We ran LAK on r²SCAN geometries on a Zn atom (bonded to 4 O; 3.56 Å from the defect) at interstitial H (charge +1; as a hydroxyl; nearest metals In at 2.6 Å, Zn at 2.7 Å, In at 2.8 Å, Ga at 3.0 Å and In at 3.1 Å) in reduced-density amorphous InGaZnO₄ (ρ = 5.53 g cm⁻³) (remark: such values missed their lab check; a learned potential made the glass) and found that its ⁶⁷Zn quadrupole coupling constant (C_Q) is -27.3 MHz.